Calculated properties

* Cl adatom on clean Pd(111), θ = 0.95 nm⁻²: rev-vdW-DF2 shortest bond from adsorbate Cl to surface Pd 2.44 Å